Calculated properties

According to DFT-PBE, AlIn5N6 in P31m (remark: doubtful: it includes the strain energy of another functional's geometry) has an energy of mixing from AlN and InN in the P63mc structure of 20.65 meV/atom.